Computed values

Calculations on C2H6 adsorbed on the Co/Si-terminated CoSi2(110) surface with detailed balance with unit sticking on rev-vdW-DF2 (remark: this method missed its lab check on binding energies) yield a log10 of the rate constant for desorption in s⁻¹ at 200 °C of 11.7, a log10 of the rate constant for desorption in s⁻¹ at 300 °C of 12.0 and a log10 of the rate constant for desorption in s⁻¹ at 400 °C of 12.2.